Calculated properties

Ti<sub>8</sub>Si(010) surface in C2/m by DFT-PBEsol -> WF 3.95 eV
YRhGa(210) surface in Pnma by DFT-r2SCAN -> E<sub>surf</sub> 1.26 J/m²
Y<sub>2</sub>O<sub>2</sub>Te in I4/mmm by an optimally tuned hybrid (PBE-based) -> tuned short-range Hartree–Fock exchange fraction 30.5 %, spread Ω of the Wannier function used in the optimal tuning 3.28 Å²
KLiTiO3 in Cmcm by DFT-r2SCAN -> formation energy per atom -2.76 eV atom⁻¹
Ag24RhSb7O32 in P1 by DFT-HSE06 -> calculated band gap E<sub>g</sub> 0.87 eV
Fe<sub>3</sub>Al<sub>2</sub>Si<sub>3</sub> in P-1, interstitial Ni atom by DFT-r2SCAN -> binding energy of an extra nickel atom to the host lattice -0.74 eV, volume occupied by a single inserted Ni atom 8.7 Å³, change in total cell magnetisation on addition of one nickel atom 0.00 Bohr magnetons
Mg<sub>3</sub>Sn<sub>2</sub>O<sub>7</sub> in Cmc2<sub>1</sub> by DFT-r2SCAN -> formation energy per atom -2.36 eV atom⁻¹
Gd<sub>3</sub>SbO<sub>7</sub> in Cmcm by DFT-r2SCAN -> G-modulus 89 GPa, Young modulus 227 GPa